Simulation summary

Formula	Space group	Theory	Remark	Formation energy from the elements [eV per atom]
Mn1 Zn4	Im$\bar{3}$m, no. 229	SevenNet-0 (machine-learned potential)	not the ground state	0.1
ordered W$_{0.25}$Mo$_{0.75}$N	P6$_{3}$mc, no. 186	DFT (PBEsol)	doubtful: it includes the strain energy of another functional's geometry	-0.6
Ge2 Pt2 Th1	I4/mmm, no. 139	DFT (r2SCAN)	-	-0.9
Li1 Sb1 Se2	P3m1, no. 156	MACE-MPA-0 (machine-learned potential)	-	-0.5
hexagonal iron germanide	P6/mmm, no. 191	DFT (LDA)	-	-0.1
VTiC2	P4/mmm	DFT (LDA)	-	-0.7
Al4 Ga1 N6 Sc1	P3m1, no. 156	PET-OMAD-S (machine-learned potential)	-	-1.3
Hf1 Si4 Ti2 W1	Pm, no. 6	DFT (PBEsol)	-	-0.6
ordered MgS$_{0.8}$Se$_{0.2}$	R3m, no. 160	MACE-MPA-0 (machine-learned potential)	-	-1.4
Bi2 In1 Sb1 Se6	R3m, no. 160	PBE+D3(BJ)	-	-0.4
Cr1 F2 O2 Tl1	P2$_{1}$/m, no. 11	PBE+U	-	-2.0
Mo1 Re1 Te4	P$\bar{6}$m2, no. 187	r²SCAN+rVV10	doubtful: it includes the strain energy of another functional's geometry	-0.1